We ran DFT-r2SCAN on the (001) surface of HfAl2Ge (I4/mmm) (ending in HfGe over 2 Al) and found that its work function φ is 4.05 eV.

When a (111) slab of galena (lead sulphide) (Fm-3m) (top layer half a plane of Pb, then S, from the bulk band edges) is calculated with r2SCAN+rVV10, the ionization energy is 3.85 eV. When PbS (Fm-3m) is measured, the ionisation energy is 5 eV (photoemission threshold).

We ran DFT-HSE06 on a (210) slab of barium strontium oxide BaSr3O4 (Pm-3m) (top layer Sr2O2, then BaSrO2, from the bulk band edges) and found that its E_vac − E_CBM is -0.07 eV.

We ran r2SCAN+rVV10 on Ba and Si on each other's sites in Ba4SiP4 (P-43n) (charge: 0) (remark: ends as another defect, in which an exchanged atom lies far from the site that it was given) and found that its E_f (close antisite pair) is 4.54 eV.

When nitrogen on the oxygen site in O4SeTe (Cc) (Wyckoff site 4a, x = 0.19, y = 0.39, z = 0.18) is calculated with r2SCAN with HSE06 band edges (remark: further charges may be stable), the ZPL position for electron capture by a center of charge 0 is 3.30 eV, the relaxation energy for electron capture in charge state 0 is 1.03 eV, the ⟨ħω⟩ (e⁻ capture, initial q = 0) is 50 meV, the lower bound on the Huang–Rhys factor S for electron capture in charge state 0 is 20.5, the classical energy barrier to non-radiative electron capture by the defect in charge state 0 is 1.25 eV and the luminescence peak if a centre of charge 0 captures an electron radiatively is 2.27 eV.

When antimony on the niobium site in ferroelectric LN (R3c) is calculated with DD-RSH-CAM, the ZPL position for electron capture by a center of charge +1 is 4.43 eV, the relaxation energy for electron capture in charge state +1 is 1.63 eV, the ⟨ħω⟩ (e⁻ capture, initial q = +1) is 58 meV, the lower bound on the Huang–Rhys factor S for electron capture in charge state +1 is 28.2, the classical energy barrier to non-radiative electron capture by the defect in charge state +1 is 1.20 eV and the luminescence peak if a centre of charge +1 captures an electron radiatively is 2.80 eV.

We ran r2SCAN with HSE06 band edges on Si vacancy in La2SiO5 (P21/c) (in the growth that favours it most) (remark: further charges may be stable) and found that its formation energy in the -3 charge state with the Fermi level at the valence band maximum is 11.01 eV and its formation energy in the -4 charge state with the Fermi level at the valence band maximum is 13.68 eV.

When a missing gallium atom in yttrium gallium sulfide YGaS3 (Ama2) (growth conditions giving the lowest defect formation energy) is calculated with r2SCAN+rVV10 with HSE06 band edges (remark: further charges may be stable), the formation energy in the -3 charge state with the Fermi level at the valence band maximum is 7.59 eV.